GGA-PBEsol run on coherent rutile TiO2/GeO2 multilayer with periodic (101) stacking, alternating layers 2 and 2 cation planes thick, mechanically free (remark: not checked against measurements) finished: energy relative to 0.5 rutile TiO2 + 0.5 rutile GeO2 = 54.5 meV per formula unit